Calculated properties

1. reaction Rh(C2H4)2(Cp)* → Rh(C2H4)2* + (Cp)* on Rh(111) precovered with 1.9 (Cp) per nm², 1.57 nm² cell: harmonic transition-state theory on RPBE//rev-vdW-DF2 (remark: only an estimate, as no saddle converged; may be too fast, as any rise to the separated fragments isn't counted; the reactant is unbound in this method, so this means little) log10 of the forward rate constant in s⁻¹ at 200 °C 4.7, log10 of the forward rate constant in s⁻¹ at 300 °C 6.1, log10 of the forward rate constant in s⁻¹ at 400 °C 7.1